First-principles data

We ran DFT (LDA) on Ti3RhCo8 (P2/m) and found that its density of states within about 0.4 eV of the Fermi level is 1.491 states/eV per atom, its spin polarisation near the Fermi level is -10.28 % and its largest spin moment on one atom is 0.274 μB.

We ran DFT-PBEsol on Pd substituting for Ni (site 3 of 5) in Fe4Co3Ni9 (P-4m2) (5.56% Pd) and found that its density of states within about 0.4 eV of the Fermi level is 0.820 states/eV per atom, its spin polarisation near the Fermi level is -48.15 %, its net spin moment of the cell is 43.03 μB and its largest spin moment on one atom is 2.908 μB.

When Sb_{Mg} (site 1 of 2) in Mg2WMoO6 (R3) (site fraction 1/8) is calculated with optB88-vdW+U, the density of states within about 0.4 eV of the Fermi level is 0.284 states/eV per atom, the spin polarisation near the Fermi level is -71.43 %, the net spin moment of the cell is 6.943 μB and the largest spin moment on one atom is 2.515 μB.

We ran DFT-PBEsol on Pd substituting for Ir in D019 WIr3 (P63/mmc) (1 in 18) and found that its density of states within about 0.4 eV of the Fermi level is 0.588 states/eV per atom.

When MgCoPd6 (P4/mmm) is calculated with DFT-HSE06, the density of states within about 0.4 eV of the Fermi level is 0.516 states/eV per atom, the spin polarisation near the Fermi level is -41.14 % and the largest spin moment on one atom is 2.554 μB.

When Ar_{i} (q = 0) in Sc3S2 (R-3m) (35-atom simulation cell) is calculated with vdW-DF3-opt2, the density of states within about 0.4 eV of the Fermi level is 0.685 states/eV per atom.

When Sb8Se3 (C2/m) is calculated with r²SCAN+rVV10, the density of states within about 0.4 eV of the Fermi level is 0.147 states/eV per atom.

When H_{i} (q = 0) in Ga3BNAs3 (P1) (32-atom simulation cell) is calculated with HISS, the density of states within about 0.4 eV of the Fermi level is 0.089 states/eV per atom.

We ran DFT (LDA) on Cu_{Co} (q = 0) in CoCuAl (P21/m) (24-atom simulation cell) and found that its density of states within about 0.4 eV of the Fermi level is 0.804 states/eV per atom, its spin polarisation near the Fermi level is -50.19 %, its net spin moment of the cell is 8.44 μB and its largest spin moment on one atom is 1.285 μB.

We ran optB86b-vdW on Cu_{i} (q = 0) in Hf4TaSe10 (C2/m) (30-atom simulation cell) (remark: doubtful: the cells may differ in a second way, such as a distortion that only some of them made, so their differences needn't come from the stated change) and found that its density of states within about 0.4 eV of the Fermi level is 0.259 states/eV per atom.

When Te_{Se} (site 2 of 2) in W3ReS4Se4 (Pmm2) (site fraction 1/8) is calculated with r²SCAN+D3(BJ), the density of states within about 0.4 eV of the Fermi level is 0.183 states/eV per atom, the spin polarisation near the Fermi level is 10.46 %, the net spin moment of the cell is 0.922 μB and the largest spin moment on one atom is 0.344 μB.

When V_{Mo} (q = 0) (site 1 of 3) in TaWMo6 (P4/mmm) (32-atom simulation cell) is calculated with r²SCAN-L, the density of states within about 0.4 eV of the Fermi level is 0.621 states/eV per atom.

When Ga_{Al} in MoSi2-type Au2Al (site fraction 1/16) is calculated with SOGGA11, the density of states within about 0.4 eV of the Fermi level is 0.244 states/eV per atom.

When La7In (Fm-3m) is calculated with mBEEF, the density of states within about 0.4 eV of the Fermi level is 1.417 states/eV per atom.

When Mo2Rh3Co3 (P-6m2) is calculated with HISS, the density of states within about 0.4 eV of the Fermi level is 0.374 states/eV per atom, the spin polarisation near the Fermi level is 11.61 % and the largest spin moment on one atom is 2.116 μB.

We ran mBEEF on V_{C} (q = 0) (next to 4 Nb and 2 Ta) in TaNb3C2 (Pmn21) (24-atom simulation cell) and found that its density of states within about 0.4 eV of the Fermi level is 0.505 states/eV per atom.